{"compound": "chlorinated m-HfO2(-111) (2.3 terminal Cl/nm², 6.9 bridging Cl/nm²)", "system": "reaction Cl* + MoO2Cl2 → MoO2Cl3* (bound by one of its O in the place of that Cl), 1.31 nm² cell", "method": "optB88-vdW//r²SCAN+rVV10", "remark": "not checked against measurements; includes the strain of a crowded layer", "final-state energy with products adsorbed, relative to reactants at infinite separation [eV]": -0.51}
{"compound": "TiN (100), bare", "system": "reaction [C4H9S]* + Y(MeCp)3 → MeCp* + [C4H9S]Y(MeCp)2 (Y(MeCp)3 = tris(methylcyclopentadienyl)yttrium) at a full inhibitor layer of butanethiol (bound by BuSH → C4H9S* + ½ H2; 5.6 per nm²), 1.78 nm² cell", "method": "r²SCAN+rVV10", "remark": "not checked against measurements; an inhibitor lifts off the surface, over an unknown barrier; from a constrained structure, not a true saddle; the reference layer relaxed to a lower form", "ΔETS (vs. separated reactants) [eV]": 4.42}